Ca2Sn2Se3S in I4/mmm by WC => E_mix (ref. CaSnS2 and CaSnSe2, both P4/mmm) 4.165 meV/atom
CaSnSeS in I-4m2 by B3PW91 => E_mix (ref. CaSnS2 and CaSnSe2, both P4/mmm) 9.204 meV/atom